r2SCAN with spin–orbit coupling gives RuNiZr2Sb2 (I-42d, #122) (remark: The undoped crystal's own electrons and holes change the coefficient by 10 μV/K or more up to 10¹⁸ per cm³ at 600 K and up to 10¹⁹ at 900 K, and the second set's often at heavier doping and lower temperature too. Those values, of which some even have their sign reversed, hang on the gap, and on giving electrons and holes the same relaxation time. HSE06 gives these bands a gap of 0.83 eV) a undoped Seebeck coefficient (a, 300 K) of -122 μV/K.

r2SCAN with spin–orbit coupling predicts that beta-hafnium nitride bromide has a undoped Seebeck coefficient (a, 900 K) of -641 μV/K and a undoped Seebeck coefficient (c, 900 K) of 1228 μV/K.

r2SCAN with spin–orbit coupling gives Rh8Zn5B4 (Cmmm) (remark: The undoped crystal's own electrons and holes change the coefficient by 10 μV/K or more up to 10²¹ per cm³ at 300 K, up to 10²¹ at 600 K and up to 10²¹ at 900 K, and the second set's often at heavier doping and lower temperature too. Those values hang on the overlap, and on giving electrons and holes the same relaxation time. r2SCAN can close a real gap) a undoped Seebeck coefficient (a, 300 K) of 0 μV/K, a undoped Seebeck coefficient (a, 600 K) of 0 μV/K, a undoped Seebeck coefficient (a, 900 K) of -2 μV/K, a undoped Seebeck coefficient (b, 300 K) of -1 μV/K, a undoped Seebeck coefficient (b, 600 K) of -2 μV/K and a undoped Seebeck coefficient (b, 900 K) of -7 μV/K.

r2SCAN with spin–orbit coupling gives platinum pyrophosphate (P21/c, #14) a undoped Seebeck coefficient (best conducting, 900 K) of -1072 μV/K and a undoped Seebeck coefficient (second, 900 K) of -1100 μV/K.

r2SCAN with spin–orbit coupling predicts that Sn2Hg2Sr (C2/m, #12) (remark: The undoped crystal's own electrons and holes change the coefficient by 10 μV/K or more up to 10²¹ per cm³ at 300 K, up to 10²¹ at 600 K and up to 10²¹ at 900 K, and the second set's often at heavier doping and lower temperature too. Those values, of which some even have their sign reversed, hang on the overlap, and on giving electrons and holes the same relaxation time. r2SCAN can close a real gap) has a undoped Seebeck coefficient (best conducting, 300 K) of 0 μV/K, a undoped Seebeck coefficient (best conducting, 600 K) of 0 μV/K and a undoped Seebeck coefficient (best conducting, 900 K) of 1 μV/K.

HSE06 with spin–orbit coupling gives GeAsSe (C2/m) a undoped Seebeck coefficient (best conducting, 600 K) of 188 μV/K, a undoped Seebeck coefficient (best conducting, 900 K) of 86 μV/K, a undoped Seebeck coefficient (second, 600 K) of -782 μV/K, a undoped Seebeck coefficient (second, 900 K) of -568 μV/K, a undoped Seebeck coefficient (third, 600 K) of -504 μV/K and a undoped Seebeck coefficient (third, 900 K) of -335 μV/K.

HSE06 with spin–orbit coupling predicts that La2Ag2O2TeSe (P4mm) has a undoped Seebeck coefficient (a, 900 K) of -171 μV/K.

r2SCAN with spin–orbit coupling gives Ti2Pr2O5S2 (I4/mmm, #139) (remark: The undoped crystal's own electrons and holes change the coefficient by 10 μV/K or more up to 10¹⁸ per cm³ at 900 K, and the second set's often at heavier doping and lower temperature too. Those values hang on the gap, and on giving electrons and holes the same relaxation time. r2SCAN usually makes a gap too narrow. In the DFT code and without spin-orbit coupling, HSE06 gives these bands a gap of 2.05 eV) a undoped Seebeck coefficient (600 K) of 21 μV/K.

HSE06 with spin–orbit coupling gives Ta2LaSrO3N3 (P1, #1) a undoped Seebeck coefficient (900 K) of -415 μV/K.

r2SCAN with spin–orbit coupling predicts that YCuW2O8 (P-1) (remark: The undoped crystal's own electrons and holes change the coefficient by 10 μV/K or more up to 10¹⁸ per cm³ at 900 K, and the second set's often at heavier doping and lower temperature too. Those values hang on the gap, and on giving electrons and holes the same relaxation time. r2SCAN usually makes a gap too narrow. HSE06 gives these bands a gap of 2.35 eV) has a undoped Seebeck coefficient (third, 600 K) of -14 μV/K.

r2SCAN with spin–orbit coupling predicts that C8H16Au2N8Zn (C2/m, #12) has a undoped Seebeck coefficient (best conducting, 900 K) of 26 μV/K.

r2SCAN with spin–orbit coupling predicts that indium monosulfide (P-6m2, #187) has a undoped Seebeck coefficient (600 K) of -418 μV/K.

r2SCAN with spin–orbit coupling predicts that ScY3S6 (P21/m, #11) has a undoped Seebeck coefficient (600 K) of 55 μV/K and a undoped Seebeck coefficient (900 K) of -14 μV/K.

HSE06 with spin–orbit coupling gives InYBa2Se5 (Cmc21, #36) a undoped Seebeck coefficient (900 K) of -750 μV/K.

HSE06 with spin–orbit coupling predicts that BiSrLi (Pnma, #62) has a undoped Seebeck coefficient (a, 300 K) of 713 μV/K, a undoped Seebeck coefficient (a, 600 K) of 334 μV/K, a undoped Seebeck coefficient (a, 900 K) of 216 μV/K, a undoped Seebeck coefficient (b, 300 K) of -473 μV/K, a undoped Seebeck coefficient (b, 600 K) of -201 μV/K and a undoped Seebeck coefficient (b, 900 K) of -122 μV/K.

r2SCAN with spin–orbit coupling gives ZnCaSrSb2 (Cmc21, #36) (remark: The undoped crystal's own electrons and holes change the coefficient by 10 μV/K or more up to 10¹⁹ per cm³ at 600 K and up to 10¹⁹ at 900 K, and the second set's often at heavier doping and lower temperature too. Those values, of which some even have their sign reversed, hang on the gap, and on giving electrons and holes the same relaxation time. r2SCAN usually makes a gap too narrow. HSE06 gives these bands a gap of 0.42 eV) a undoped Seebeck coefficient (300 K) of -21 μV/K.

r2SCAN with spin–orbit coupling gives ZnCa2P2 (Cmc21, #36) a undoped Seebeck coefficient (c, 600 K) of -171 μV/K.

HSE06 with spin–orbit coupling gives SnAu2SrSe4 (I222, #23) a undoped Seebeck coefficient (b, 600 K) of -20 μV/K.

HSE06 with spin–orbit coupling gives ScCu2YO2Se2 (P4mm, #99) a undoped Seebeck coefficient (900 K) of 146 μV/K.

r2SCAN with spin–orbit coupling gives CuZrGeAs (P4/nmm, #129) (remark: The undoped crystal's own electrons and holes change the coefficient by 10 μV/K or more up to 10²¹ per cm³ at 300 K, up to 10²¹ at 600 K and up to 10²¹ at 900 K, and the second set's often at heavier doping and lower temperature too. Those values, of which some even have their sign reversed, hang on the overlap, and on giving electrons and holes the same relaxation time. r2SCAN can close a real gap) a undoped Seebeck coefficient (a, 300 K) of -9 μV/K.

r2SCAN with spin–orbit coupling gives CaSr2BN3 (P4/mmm, #123) a undoped Seebeck coefficient (a, 600 K) of -32 μV/K, a undoped Seebeck coefficient (a, 900 K) of 0 μV/K and a undoped Seebeck coefficient (c, 600 K) of -1117 μV/K.

HSE06 with spin–orbit coupling gives bismuth selenoiodide (Pnma, #62) a undoped Seebeck coefficient (600 K) of -404 μV/K.

r2SCAN with spin–orbit coupling predicts that Sc2Ba2O5 (P4/mmm, #123) has a undoped Seebeck coefficient (a, 900 K) of -304 μV/K and a undoped Seebeck coefficient (c, 900 K) of -1161 μV/K.

r2SCAN with spin–orbit coupling predicts that BiLa3O3 (C2/m, #12) (remark: The undoped crystal's own electrons and holes change the coefficient by 10 μV/K or more up to 10¹⁸ per cm³ at 600 K and up to 10¹⁹ at 900 K, and the second set's often at heavier doping and lower temperature too. Those values hang on the gap, and on giving electrons and holes the same relaxation time. r2SCAN usually makes a gap too narrow) has a undoped Seebeck coefficient (300 K) of 710 μV/K.

HSE06 with spin–orbit coupling gives BeLiSb (P63mc, #186) a undoped Seebeck coefficient (600 K) of -28 μV/K.

HSE06 with spin–orbit coupling predicts that tetradymite (Bi2Te2S) (R-3m) has a undoped Seebeck coefficient (600 K) of -79 μV/K and a undoped Seebeck coefficient (900 K) of -48 μV/K.

HSE06 with spin–orbit coupling predicts that Y2GeNbN5 (Cmc21, #36) has a undoped Seebeck coefficient (b, 600 K) of -66 μV/K and a undoped Seebeck coefficient (c, 900 K) of -44 μV/K.

HSE06 with spin–orbit coupling gives LT-PtTiGe a undoped Seebeck coefficient (900 K) of 84 μV/K.

r2SCAN with spin–orbit coupling predicts that InP5 (Pmc21, #26) (remark: The undoped crystal's own electrons and holes change the coefficient by 10 μV/K or more up to 10¹⁸ per cm³ at 600 K and up to 10¹⁹ at 900 K, and the second set's often at heavier doping and lower temperature too. Those values hang on the gap, and on giving electrons and holes the same relaxation time. r2SCAN usually makes a gap too narrow. HSE06 gives these bands a gap of 0.90 eV) has a undoped Seebeck coefficient (c, 900 K) of 3 μV/K.

HSE06 with spin–orbit coupling gives Ca5P3F (P63/mcm, #193) a undoped Seebeck coefficient (900 K) of 538 μV/K.

r2SCAN with spin–orbit coupling gives LaLiGe2 (Pnma, #62) (remark: The undoped crystal's own electrons and holes change the coefficient by 10 μV/K or more up to 10²¹ per cm³ at 300 K, up to 10²¹ at 600 K and up to 10²¹ at 900 K, and the second set's often at heavier doping and lower temperature too. Those values, of which some even have their sign reversed, hang on the overlap, and on giving electrons and holes the same relaxation time. r2SCAN can close a real gap. HSE06 gives these bands no gap) a undoped Seebeck coefficient (900 K) of -6 μV/K.

r2SCAN with spin–orbit coupling gives Rh2CaO4 (Pnma, #62) (remark: The undoped crystal's own electrons and holes change the coefficient by 10 μV/K or more up to 10¹⁹ per cm³ at 900 K, and the second set's often at heavier doping and lower temperature too. Those values, of which some even have their sign reversed, hang on the gap, and on giving electrons and holes the same relaxation time. r2SCAN usually makes a gap too narrow. HSE06 gives these bands a gap of 2.76 eV; The holes are so heavy that they may hop rather than move in bands, which the calculation assumes) a undoped Seebeck coefficient (a, 600 K) of -976 μV/K, a undoped Seebeck coefficient (b, 600 K) of -740 μV/K and a undoped Seebeck coefficient (c, 600 K) of -935 μV/K.